First-principles data

At the HSE06 on r2SCAN geometries level, an O atom (bonded to 2 In and 1 Ga; 3.07 Å from the defect) at interstitial H (charge +1; as a hydroxyl; nearest metals In at 2.5 Å, In at 2.7 Å, In at 2.7 Å, Zn at 2.7 Å and Ga at 2.7 Å) in a-InGaZnO₄ obtained at a quenching rate of 3 K ps⁻¹ (remark: such values missed their lab check; a learned potential made the glass) shows a ¹⁷O QCC (C_Q) of 5.08 MHz.